Relaxed structures from a DFT study of CH3F adsorbed on Co/Si-terminated CoSi2(110)

They can include metastable forms and reference structures, such as a clean host or a free molecule. Learned potentials proposed many of the starting structures, and made any amorphous part.

A slab (CCo30FH3Si60), relaxed in rev-vdW-DF2 with the first 54 atoms held:
95
Lattice="11.3475 0 0 -3.7825 10.6985 0 0 0 25" pbc="T T F"
Co 0 0 6
Si 6.935 0.446 6
Si 9.456 1.337 6
Co 5.043 1.783 6
Si 0.63 2.229 6
Si 3.152 3.12 6
Co -1.261 3.566 6
Si 5.674 4.012 6
Si 8.195 4.904 6
Co 3.783 5.349 6
Si -0.63 5.795 6
Si 1.891 6.687 6
Co -2.522 7.132 6
Si 4.413 7.578 6
Si 6.935 8.47 6
Co 2.522 8.915 6
Si -1.891 9.361 6
Si 0.63 10.253 6
Si 1.261 0.446 7.891
Co 8.195 0.892 7.891
Si 3.783 1.337 7.891
Si 6.304 2.229 7.891
Co 1.891 2.675 7.891
Si 8.826 3.12 7.891
Si 0 4.012 7.891
Co 6.935 4.458 7.891
Si 2.522 4.904 7.891
Si 5.043 5.795 7.891
Co 0.63 6.241 7.891
Si 7.565 6.687 7.891
Si -1.261 7.578 7.891
Co 5.674 8.024 7.891
Si 1.261 8.47 7.891
Si 3.782 9.361 7.891
Co -0.63 9.807 7.891
Si 6.304 10.253 7.891
Co 0 0 9.783
Si 6.935 0.446 9.783
Si 9.456 1.337 9.783
Co 5.043 1.783 9.783
Si 0.63 2.229 9.783
Si 3.152 3.12 9.783
Co -1.261 3.566 9.783
Si 5.674 4.012 9.783
Si 8.195 4.904 9.783
Co 3.783 5.349 9.783
Si -0.63 5.795 9.783
Si 1.891 6.687 9.783
Co -2.522 7.132 9.783
Si 4.413 7.578 9.783
Si 6.935 8.47 9.783
Co 2.522 8.915 9.783
Si -1.891 9.361 9.783
Si 0.63 10.253 9.783
Co 1.889 2.678 11.612
Co 0.631 6.24 11.611
Co -0.628 9.804 11.612
Si 1.265 0.448 11.691
Co 8.195 0.891 11.724
Si 3.779 1.335 11.691
Si 6.286 2.237 11.69
Si 8.834 3.135 11.689
Si 0 4.014 11.691
Co 6.933 4.461 11.662
Si 2.526 4.907 11.698
Si 5.028 5.79 11.698
Si 7.581 6.691 11.698
Si -1.264 7.575 11.698
Co 5.675 8.02 11.668
Si 1.26 8.466 11.691
Si 3.773 9.347 11.69
Si 6.322 10.245 11.691
Si 6.807 0.402 13.466
Si 9.584 1.38 13.464
Si 5.638 4.001 13.517
Si 8.23 4.912 13.515
Si 4.371 7.567 13.514
Si 6.977 8.483 13.515
Co 5.008 1.787 13.559
Si 0.694 2.257 13.575
Si 3.085 3.108 13.557
Co -1.239 3.591 13.557
Co 3.767 5.344 13.572
Si -0.568 5.829 13.562
Si 1.829 6.65 13.563
Co -2.505 7.136 13.572
Co 2.496 8.891 13.558
Si -1.823 9.372 13.558
Si 0.566 10.229 13.575
Co -3.744 10.697 13.557
F 8.175 1.007 16.181
H 6.758 2.432 16.533
H 8.47 2.999 16.511
C 7.79 2.196 16.83
H 7.86 2.029 17.912

A slab (CCo30FH3Si60), relaxed in rev-vdW-DF2 with the first 54 atoms held:
95
Lattice="11.3475 0 0 -3.7825 10.6985 0 0 0 25" pbc="T T F"
Co 0 0 6
Si 6.935 0.446 6
Si 9.456 1.337 6
Co 5.043 1.783 6
Si 0.63 2.229 6
Si 3.152 3.12 6
Co -1.261 3.566 6
Si 5.674 4.012 6
Si 8.195 4.904 6
Co 3.783 5.349 6
Si -0.63 5.795 6
Si 1.891 6.687 6
Co -2.522 7.132 6
Si 4.413 7.578 6
Si 6.935 8.47 6
Co 2.522 8.915 6
Si -1.891 9.361 6
Si 0.63 10.253 6
Si 1.261 0.446 7.891
Co 8.195 0.892 7.891
Si 3.783 1.337 7.891
Si 6.304 2.229 7.891
Co 1.891 2.675 7.891
Si 8.826 3.12 7.891
Si 0 4.012 7.891
Co 6.935 4.458 7.891
Si 2.522 4.904 7.891
Si 5.043 5.795 7.891
Co 0.63 6.241 7.891
Si 7.565 6.687 7.891
Si -1.261 7.578 7.891
Co 5.674 8.024 7.891
Si 1.261 8.47 7.891
Si 3.782 9.361 7.891
Co -0.63 9.807 7.891
Si 6.304 10.253 7.891
Co 0 0 9.783
Si 6.935 0.446 9.783
Si 9.456 1.337 9.783
Co 5.043 1.783 9.783
Si 0.63 2.229 9.783
Si 3.152 3.12 9.783
Co -1.261 3.566 9.783
Si 5.674 4.012 9.783
Si 8.195 4.904 9.783
Co 3.783 5.349 9.783
Si -0.63 5.795 9.783
Si 1.891 6.687 9.783
Co -2.522 7.132 9.783
Si 4.413 7.578 9.783
Si 6.935 8.47 9.783
Co 2.522 8.915 9.783
Si -1.891 9.361 9.783
Si 0.63 10.253 9.783
Co 8.204 0.889 11.61
Co 6.937 4.457 11.616
Co 5.677 8.031 11.61
Si 1.229 0.434 11.725
Si 3.797 1.341 11.694
Si 6.306 2.224 11.693
Co 1.887 2.666 11.666
Si 8.83 3.12 11.695
Si -0.013 4.004 11.692
Si 2.535 4.898 11.688
Si 5.044 5.8 11.69
Co 0.629 6.24 11.689
Si 7.567 6.688 11.695
Si -1.278 7.579 11.693
Si 1.269 8.481 11.689
Si 3.782 9.363 11.694
Co -0.639 9.811 11.662
Si 6.325 10.26 11.729
Si 0.6 2.232 13.512
Si 3.198 3.133 13.513
Si -0.711 5.769 13.493
Si 1.973 6.715 13.486
Si -1.906 9.345 13.518
Si 0.665 10.262 13.517
Si 6.998 0.475 13.565
Si 9.378 1.321 13.556
Co 5.062 1.784 13.563
Co 10.071 3.55 13.57
Si 5.731 4.026 13.554
Si 8.143 4.883 13.559
Co 3.807 5.351 13.556
Co 8.802 7.137 13.571
Si 4.471 7.603 13.568
Si 6.864 8.43 13.55
Co 2.538 8.932 13.56
Co 7.552 10.692 13.638
F 0.025 0.004 16.062
H 9.412 0.231 16.597
H 6.262 9.238 16.585
C 6.482 10.282 16.843
H 6.772 10.383 17.895

A slab (CCo30FH3Si60), relaxed in rev-vdW-DF2 with the first 54 atoms held:
95
Lattice="11.3475 0 0 -3.7825 10.6985 0 0 0 25" pbc="T T F"
Co 0 0 6
Si 6.935 0.446 6
Si 9.456 1.337 6
Co 5.043 1.783 6
Si 0.63 2.229 6
Si 3.152 3.12 6
Co -1.261 3.566 6
Si 5.674 4.012 6
Si 8.195 4.904 6
Co 3.783 5.349 6
Si -0.63 5.795 6
Si 1.891 6.687 6
Co -2.522 7.132 6
Si 4.413 7.578 6
Si 6.935 8.47 6
Co 2.522 8.915 6
Si -1.891 9.361 6
Si 0.63 10.253 6
Si 1.261 0.446 7.891
Co 8.195 0.892 7.891
Si 3.783 1.337 7.891
Si 6.304 2.229 7.891
Co 1.891 2.675 7.891
Si 8.826 3.12 7.891
Si 0 4.012 7.891
Co 6.935 4.458 7.891
Si 2.522 4.904 7.891
Si 5.043 5.795 7.891
Co 0.63 6.241 7.891
Si 7.565 6.687 7.891
Si -1.261 7.578 7.891
Co 5.674 8.024 7.891
Si 1.261 8.47 7.891
Si 3.782 9.361 7.891
Co -0.63 9.807 7.891
Si 6.304 10.253 7.891
Co 0 0 9.783
Si 6.935 0.446 9.783
Si 9.456 1.337 9.783
Co 5.043 1.783 9.783
Si 0.63 2.229 9.783
Si 3.152 3.12 9.783
Co -1.261 3.566 9.783
Si 5.674 4.012 9.783
Si 8.195 4.904 9.783
Co 3.783 5.349 9.783
Si -0.63 5.795 9.783
Si 1.891 6.687 9.783
Co -2.522 7.132 9.783
Si 4.413 7.578 9.783
Si 6.935 8.47 9.783
Co 2.522 8.915 9.783
Si -1.891 9.361 9.783
Si 0.63 10.253 9.783
Co 1.891 2.674 11.611
Co 0.632 6.238 11.611
Co -0.632 9.81 11.612
Si 1.261 0.448 11.691
Co 8.194 0.895 11.662
Si 3.787 1.34 11.698
Si 6.289 2.224 11.698
Si 8.842 3.125 11.698
Si -0.004 4.009 11.698
Co 6.936 4.454 11.667
Si 2.521 4.9 11.691
Si 5.034 5.78 11.69
Si 7.583 6.679 11.691
Si -1.257 7.581 11.691
Co 5.674 8.023 11.724
Si 1.257 8.467 11.691
Si 3.765 9.37 11.69
Si 6.312 10.267 11.689
Si 6.899 0.435 13.517
Si 9.492 1.346 13.515
Si 5.632 4.001 13.514
Si 8.238 4.917 13.515
Si 4.285 7.534 13.465
Si 7.063 8.513 13.465
Co 0.022 0.024 13.558
Co 5.028 1.778 13.572
Si 0.693 2.263 13.562
Si 3.089 3.084 13.562
Co -1.244 3.57 13.572
Co 3.757 5.324 13.558
Si -0.562 5.806 13.558
Si 1.826 6.663 13.575
Co -2.483 7.131 13.558
Co 2.486 8.92 13.558
Si -1.827 9.389 13.575
Si 0.563 10.241 13.557
F 5.636 8.124 16.173
H 4.186 9.513 16.534
H 5.882 10.124 16.491
C 5.227 9.305 16.82
H 5.312 9.145 17.903

A slab (CCo30FH3Si60), relaxed in rev-vdW-DF2 with the first 54 atoms held:
95
Lattice="11.3475 0 0 -3.7825 10.6985 0 0 0 25" pbc="T T F"
Co 0 0 6
Si 6.935 0.446 6
Si 9.456 1.337 6
Co 5.043 1.783 6
Si 0.63 2.229 6
Si 3.152 3.12 6
Co -1.261 3.566 6
Si 5.674 4.012 6
Si 8.195 4.904 6
Co 3.783 5.349 6
Si -0.63 5.795 6
Si 1.891 6.687 6
Co -2.522 7.132 6
Si 4.413 7.578 6
Si 6.935 8.47 6
Co 2.522 8.915 6
Si -1.891 9.361 6
Si 0.63 10.253 6
Si 1.261 0.446 7.891
Co 8.195 0.892 7.891
Si 3.783 1.337 7.891
Si 6.304 2.229 7.891
Co 1.891 2.675 7.891
Si 8.826 3.12 7.891
Si 0 4.012 7.891
Co 6.935 4.458 7.891
Si 2.522 4.904 7.891
Si 5.043 5.795 7.891
Co 0.63 6.241 7.891
Si 7.565 6.687 7.891
Si -1.261 7.578 7.891
Co 5.674 8.024 7.891
Si 1.261 8.47 7.891
Si 3.782 9.361 7.891
Co -0.63 9.807 7.891
Si 6.304 10.253 7.891
Co 0 0 9.783
Si 6.935 0.446 9.783
Si 9.456 1.337 9.783
Co 5.043 1.783 9.783
Si 0.63 2.229 9.783
Si 3.152 3.12 9.783
Co -1.261 3.566 9.783
Si 5.674 4.012 9.783
Si 8.195 4.904 9.783
Co 3.783 5.349 9.783
Si -0.63 5.795 9.783
Si 1.891 6.687 9.783
Co -2.522 7.132 9.783
Si 4.413 7.578 9.783
Si 6.935 8.47 9.783
Co 2.522 8.915 9.783
Si -1.891 9.361 9.783
Si 0.63 10.253 9.783
Co 8.203 0.889 11.61
Co 6.937 4.458 11.616
Co 5.677 8.031 11.61
Si 1.229 0.434 11.725
Si 3.797 1.341 11.694
Si 6.306 2.224 11.693
Co 1.887 2.666 11.666
Si 8.83 3.12 11.695
Si -0.013 4.004 11.692
Si 2.535 4.898 11.688
Si 5.044 5.8 11.69
Co 0.629 6.241 11.689
Si 7.567 6.688 11.695
Si -1.278 7.579 11.693
Si 1.269 8.481 11.689
Si 3.782 9.363 11.694
Co -0.639 9.811 11.662
Si 6.325 10.26 11.729
Si 0.6 2.233 13.513
Si 3.198 3.133 13.513
Si -0.711 5.77 13.493
Si 1.973 6.715 13.486
Si -1.907 9.345 13.518
Si 0.665 10.262 13.516
Si 6.998 0.475 13.565
Si 9.378 1.322 13.554
Co 5.062 1.784 13.563
Co 10.071 3.55 13.569
Si 5.731 4.026 13.554
Si 8.143 4.884 13.559
Co 3.806 5.351 13.556
Co 8.802 7.138 13.571
Si 4.471 7.603 13.568
Si 6.864 8.43 13.552
Co 2.538 8.932 13.56
Co 7.551 10.692 13.638
F 0.02 0.004 16.063
H 9.41 0.283 16.584
H 6.222 9.276 16.598
C 6.464 10.319 16.843
H 6.75 10.427 17.896

A slab (CCo30FH3Si60), relaxed in rev-vdW-DF2 with the first 54 atoms held:
95
Lattice="11.3475 0 0 -3.7825 10.6985 0 0 0 25" pbc="T T F"
Co 0 0 6
Si 6.935 0.446 6
Si 9.456 1.337 6
Co 5.043 1.783 6
Si 0.63 2.229 6
Si 3.152 3.12 6
Co -1.261 3.566 6
Si 5.674 4.012 6
Si 8.195 4.904 6
Co 3.783 5.349 6
Si -0.63 5.795 6
Si 1.891 6.687 6
Co -2.522 7.132 6
Si 4.413 7.578 6
Si 6.935 8.47 6
Co 2.522 8.915 6
Si -1.891 9.361 6
Si 0.63 10.253 6
Si 1.261 0.446 7.891
Co 8.195 0.892 7.891
Si 3.783 1.337 7.891
Si 6.304 2.229 7.891
Co 1.891 2.675 7.891
Si 8.826 3.12 7.891
Si 0 4.012 7.891
Co 6.935 4.458 7.891
Si 2.522 4.904 7.891
Si 5.043 5.795 7.891
Co 0.63 6.241 7.891
Si 7.565 6.687 7.891
Si -1.261 7.578 7.891
Co 5.674 8.024 7.891
Si 1.261 8.47 7.891
Si 3.782 9.361 7.891
Co -0.63 9.807 7.891
Si 6.304 10.253 7.891
Co 0 0 9.783
Si 6.935 0.446 9.783
Si 9.456 1.337 9.783
Co 5.043 1.783 9.783
Si 0.63 2.229 9.783
Si 3.152 3.12 9.783
Co -1.261 3.566 9.783
Si 5.674 4.012 9.783
Si 8.195 4.904 9.783
Co 3.783 5.349 9.783
Si -0.63 5.795 9.783
Si 1.891 6.687 9.783
Co -2.522 7.132 9.783
Si 4.413 7.578 9.783
Si 6.935 8.47 9.783
Co 2.522 8.915 9.783
Si -1.891 9.361 9.783
Si 0.63 10.253 9.783
Co 1.89 2.678 11.612
Co 0.63 6.241 11.611
Co -0.628 9.803 11.612
Si 1.265 0.448 11.69
Co 8.195 0.892 11.724
Si 3.778 1.335 11.691
Si 6.286 2.236 11.691
Si 8.835 3.135 11.69
Si 0.001 4.015 11.691
Co 6.933 4.461 11.667
Si 2.525 4.907 11.698
Si 5.027 5.791 11.698
Si 7.58 6.692 11.698
Si -1.265 7.575 11.698
Co 5.675 8.02 11.662
Si 1.261 8.467 11.691
Si 3.775 9.347 11.689
Si 6.322 10.244 11.69
Si 6.807 0.403 13.466
Si 9.585 1.381 13.464
Si 5.632 3.998 13.515
Si 8.237 4.914 13.514
Si 4.378 7.569 13.516
Si 6.971 8.48 13.516
Co 5.006 1.785 13.559
Si 0.695 2.253 13.575
Si 3.084 3.109 13.558
Co -1.235 3.591 13.557
Co 3.766 5.346 13.572
Si -0.567 5.832 13.562
Si 1.829 6.653 13.562
Co -2.506 7.137 13.572
Co 2.5 8.891 13.559
Si -1.824 9.373 13.557
Si 0.567 10.225 13.575
Co -3.746 10.694 13.557
F 8.268 0.794 16.175
H 4.279 9.49 16.51
H 5.965 10.13 16.523
C 4.925 10.322 16.824
H 4.854 10.489 17.907
